Calculated properties

Q: What does HSE06 give for tetragonal Hf$_{8}$AlPb$_{3}$ (No. 89) (remark: doubtful)?
A: The formation energy referenced to the I4/mcm phases of Hf$_{2}$Pb and Hf$_{2}$Al is -38.62 meV/atom.

Q: What does HSE06 give for tetragonal Hf$_{4}$AlPb (No. 97) (remark: doubtful)?
A: The formation energy referenced to the I4/mcm phases of Hf$_{2}$Pb and Hf$_{2}$Al is -32.04 meV/atom.